DFT results

Ge/Si heterojunction (substrate: Si(001)) by HSE06 + SOC -> conduction band lineup (Si measured from Ge) -0.392 eV, valence band lineup (Ge measured from Si) 1.06 eV, computed Eg(Ge) 0.455 eV, computed Eg(Si) 1.12 eV; vs expt.: the interface of Si with Ge: conduction band offset 0.16 eV (in size, electron affinity difference from n-n heterojunction barriers, thermal activation energy), valence band offset 0.74 eV (Ge's edge is the higher, (100) face, pseudomorphic, strained Ge on Si substrate; derived using calculated deformation potentials, core-level photoemission)
Si0.40625Ge0.59375/Si0.875Ge0.125 heterojunction (substrate: Si(110)) by HSE06 + SOC -> conduction band lineup (Si0.875Ge0.125 measured from Si0.40625Ge0.59375) -0.104 eV, valence band lineup (Si0.40625Ge0.59375 measured from Si0.875Ge0.125) 0.504 eV, computed Eg(Si0.40625Ge0.59375) 0.616 eV, computed Eg(Si0.875Ge0.125) 1.02 eV
Al0.5625Ga0.4375As0.0625P0.9375/Al0.625Ga0.375As heterojunction (substrate: GaAs(001)) by HSE06 + SOC -> conduction band lineup (Al0.625Ga0.375As measured from Al0.5625Ga0.4375As0.0625P0.9375) 0.391 eV, valence band lineup (Al0.5625Ga0.4375As0.0625P0.9375 measured from Al0.625Ga0.375As) -0.250 eV, computed Eg(Al0.5625Ga0.4375As0.0625P0.9375) 1.81 eV, computed Eg(Al0.625Ga0.375As) 1.95 eV
GaP/GaAs0.625P0.375 heterojunction (substrate: GaP(001)) by HSE06 + SOC -> conduction band lineup (GaAs0.625P0.375 measured from GaP) -0.0156 eV, valence band lineup (GaP measured from GaAs0.625P0.375) -0.484 eV, computed Eg(GaP) 2.22 eV, computed Eg(GaAs0.625P0.375) 1.72 eV
In0.0625Al0.1875Ga0.75N/In0.1875Ga0.8125N heterojunction (substrate: In0.1875Ga0.8125N(0001)) by HSE06 + SOC -> conduction band lineup (In0.1875Ga0.8125N measured from In0.0625Al0.1875Ga0.75N) -0.501 eV, computed Eg(In0.0625Al0.1875Ga0.75N) 3.11 eV, computed Eg(In0.1875Ga0.8125N) 2.38 eV
InSb/In0.6875Al0.0625Ga0.25Sb heterojunction (substrate: InSb(001)) by HSE06 + SOC (remark: a layer has next to no gap) -> conduction band lineup (In0.6875Al0.0625Ga0.25Sb measured from InSb) -0.0229 eV, valence band lineup (InSb measured from In0.6875Al0.0625Ga0.25Sb) -0.0527 eV, computed Eg(InSb) 0.0771 eV, computed Eg(In0.6875Al0.0625Ga0.25Sb) 0.00149 eV
Zn0.5Cd0.5Se/Zn0.4375Cd0.1875Mg0.375S heterojunction (substrate: Zn0.75Cd0.25Se(001)) by HSE06 + SOC -> conduction band lineup (Zn0.4375Cd0.1875Mg0.375S measured from Zn0.5Cd0.5Se) 0.584 eV, valence band lineup (Zn0.5Cd0.5Se measured from Zn0.4375Cd0.1875Mg0.375S) 0.840 eV, computed Eg(Zn0.5Cd0.5Se) 1.73 eV, computed Eg(Zn0.4375Cd0.1875Mg0.375S) 3.16 eV
In0.4375Ga0.5625Sb/In0.5Al0.5Sb heterojunction (substrate: In0.25Al0.75Sb(001)) by HSE06 + SOC -> conduction band lineup (In0.5Al0.5Sb measured from In0.4375Ga0.5625Sb) 0.583 eV, valence band lineup (In0.4375Ga0.5625Sb measured from In0.5Al0.5Sb) 0.205 eV, computed Eg(In0.4375Ga0.5625Sb) 0.256 eV, computed Eg(In0.5Al0.5Sb) 1.04 eV
β-Al0.75Ga1.25O3/β-Al0.75In0.25GaO3 heterojunction (substrate: β-Al0.75Ga1.25O3(001)) by a dielectric-dependent hybrid + SOC -> conduction band lineup (β-Al0.75In0.25GaO3 measured from β-Al0.75Ga1.25O3) -0.282 eV, computed Eg(β-Al0.75Ga1.25O3) 5.94 eV, computed Eg(β-Al0.75In0.25GaO3) 5.61 eV
K0.5Ag0.5NbO3/SrHf0.75Sn0.25O3 on PrScO3(001) by a dielectric-dependent hybrid + SOC (remark: this method failed a lab check: barrier for electrons) -> conduction band lineup (SrHf0.75Sn0.25O3 measured from K0.5Ag0.5NbO3) 3.16 eV
AlP/GaP heterojunction (substrate: GaP(001)) by HSE06 + SOC -> conduction band lineup (GaP measured from AlP) 0.612 eV, valence band lineup (AlP measured from GaP) -0.598 eV, computed Eg(AlP) 2.20 eV, computed Eg(GaP) 2.22 eV; vs expt.: the interface of AlP with GaP (zincblende): valence band offset 0.55 eV (GaP's edge is the higher)
CdTe/InSb heterojunction (substrate: InSb(110)) by HSE06 + SOC (remark: this method failed a lab check: barrier for electrons) -> conduction band lineup (InSb measured from CdTe) -0.481 eV
β-Ga2O3/β-In0.5Ga1.5O3 heterojunction (substrate: β-AlIn0.5Ga0.5O3(001)) by a dielectric-dependent hybrid + SOC -> conduction band lineup (β-In0.5Ga1.5O3 measured from β-Ga2O3) -0.271 eV, computed Eg(β-Ga2O3) 4.89 eV, computed Eg(β-In0.5Ga1.5O3) 4.58 eV
GaAs/AlAs0.3125P0.6875 on GaAs(110) by HSE06 + SOC -> conduction band lineup (AlAs0.3125P0.6875 measured from GaAs) -0.110 eV, valence band lineup (GaAs measured from AlAs0.3125P0.6875) 0.791 eV, computed Eg(GaAs) 1.30 eV, computed Eg(AlAs0.3125P0.6875) 1.99 eV
In0.625Ga0.375As/In0.4375Al0.5625As0.4375P0.5625 heterojunction (substrate: In0.375Al0.625As(001)) by HSE06 + SOC -> conduction band lineup (In0.4375Al0.5625As0.4375P0.5625 measured from In0.625Ga0.375As) 0.756 eV, valence band lineup (In0.625Ga0.375As measured from In0.4375Al0.5625As0.4375P0.5625) 0.565 eV, computed Eg(In0.625Ga0.375As) 0.557 eV, computed Eg(In0.4375Al0.5625As0.4375P0.5625) 1.88 eV
β-Al0.75In0.5Ga0.75O3/β-Al1.25In0.25Ga0.5O3 heterojunction (substrate: β-Al1.25In0.25Ga0.5O3(010)) by a dielectric-dependent hybrid + SOC -> conduction band lineup (β-Al1.25In0.25Ga0.5O3 measured from β-Al0.75In0.5Ga0.75O3) 0.862 eV, computed Eg(β-Al0.75In0.5Ga0.75O3) 4.94 eV, computed Eg(β-Al1.25In0.25Ga0.5O3) 6.03 eV